Computed values

With r²SCAN-D4//ωB97X-D3(BJ), we obtain for the gas-phase dissociative electron attachment e⁻ + SiH3(NMe2) → SiH2(NMe2)⁻ + H (remark: not checked against measurements) a 0 K thermochemical threshold energy of 2.60 eV.